DFT results

Crystal  Symmetry  System  Method  Remark  Result
bare TiSi2 (C54) (001)  -  MoO2Cl2 adsorbed on a full inhibitor layer of butanethiol (bound by BuSH → C4H9S* + H*; 5.1 per nm²), less one molecule per cell,, A = 1.57 nm², P = 10 Pa  transition-state theory on r²SCAN+rVV10  not checked against measurements; the slab has a lower form; with estimated vibrations  log10 of the equilibrium site occupancy (fraction of sites) by the intact molecule at 400 °C, neglecting reactions 0.0
gas-phase reaction Mn(EtCp)2 + HF → Mn(EtCp)F + EtCpH  -  -  r²SCAN-D4//PBE0-D3(BJ)  not checked against measurements; a ground state's spin is unsure; the products need a change of spin; the barrier from the reactants' complex may be much higher  enthalpy of activation at 298 K (one step, relative to separated reactants) 95.2 kJ/mol
amorphous In-Ga-Zn-O (In:Ga:Zn = 5:1:6)  -  O atom (bonded to 2 In, 1 Ga and 1 Zn at 2.08 to 2.14 Å), quenched structure 4, no defects  r²SCAN with semicore states  such values missed their lab check; a learned potential made the glass  C_Q (e²qQ/h) of ¹⁷O -2.60 MHz
gas-phase reaction Fe(CO)4(OH2) → Fe(CO)3(OH2) + CO  -  -  a collision-limit estimate on ωB97M(2)//PBE0-D3(BJ)  not checked against measurements; far from the other functionals; a ground state's spin is unsure  log₁₀ of the upper-bound high-pressure-limit rate coefficient in s⁻¹ at 200 °C -1.7; log₁₀ of the upper-bound high-pressure-limit rate coefficient in s⁻¹ at 300 °C 2.0; log₁₀ of the upper-bound high-pressure-limit rate coefficient in s⁻¹ at 400 °C 4.6
Ag2Te2O7  No. 74  r2SCAN-relaxed structure, a < c < b  r²SCAN + Boltzmann transport with a constant mean free path  not checked against measurements; its Fermi surface is small, so slight doping could change this greatly; it has a gap, or nearly one, in some functional, so may be no metal  orbital magnetoresistance with the field perpendicular to the current (three-axis average, field × mean free path = 100 T nm) 1.9 %; orbital magnetoresistance with the field perpendicular to the current (three-axis average, field × mean free path = 1000 T nm) 72 %; three-axis-averaged longitudinal orbital magnetoresistance at Bλ = 100 T·nm 0.52 %; three-axis-averaged longitudinal orbital magnetoresistance at Bλ = 1000 T·nm 4.2 %
a free-standing (110) film of 8 cation layers cut from polar orthorhombic (Pca21) ZrO2  -  polar axis c, with 1 HCl taken up on each face per 37 Å² cell  r²SCAN+rVV10  not checked against measurements; sensitive to the arrangement of H; the k-mesh can miss a band edge  depth of the bulk conduction band minimum below the mean vacuum level of the two faces 3.66 eV
amorphous SiO2 with a surface OH density of 4.1 nm⁻²  -  band of the Si-O stretch of OH bonded to Si (mixed with the bend of OH bonded to Si; motion of the slab's own bonds; the highest in wavenumber of 3 such; one mode per cell) at the reacting site after the step O-SiHCl2* + H2O → O-SiHCl(OH)* + HCl (earlier: SiHCl3 binds at O-H and loses Cl as HCl), slab model with a cell area of 1.5 nm²  rev-vdW-DF2  such values missed their lab check in r2SCAN+rVV10; one small patch, and a learned potential made the glass; the product may have lower forms  wave number (harmonic) 1001 cm-1
amorphous MoO3 with 4.1 OH per nm² (a model of molybdenum's native oxide)  -  reaction O-H* + Hf(NMe2)4 → O-Hf(NMe2)3* + HNMe2 (Hf(NMe2)4 = tetrakis(dimethylamido)hafnium) at a full inhibitor layer of (dimethylamino)trimethylsilane (bound by SiMe3(NMe2) + H* → SiC3H9* + C2H7N; 2.7 per nm²), less one molecule per cell,, 1.46 nm² cell  optB88-vdW//r²SCAN+rVV10  not checked against measurements; one patch of a glass that a learned potential made  reaction energy to the adsorbed products, relative to the separated reactants -2.08 eV; E(separated products) − E(separated reactants) -1.68 eV